PET-MAD-S 1.6 (machine-learned potential) predicts that Te substituting for Cd in wurtzite CdS (P63mc) (1 in 24) has a substitution energy of 3.6 eV.